DFT results

Compound  Case  Theory  Remark  Energy of the adsorbed products relative to the separated reactants [eV]
Ru (0001), bare  reaction Ru(tmm)(CO)3 → C7H5O3Ru* + H* (by C-H scission; Ru(tmm)(CO)3 = tricarbonyl(trimethylenemethane)ruthenium) at a full inhibitor layer of CF3COOH (bound by CF3COOH → C2O2F3* + ½ H2; 6.3 per nm²), less one molecule per cell,, lateral cell area: 1.57 nm²  optB88-vdW//r2SCAN+rVV10  not checked against measurements; the inhibitors move aside, over an unknown barrier  0.57